First-principles data

1. InAl₂B₂As₅ (010) in Cm, #8, 7.5-Å-thick slab: DFT-PBEsol ionization potential 5.27 eV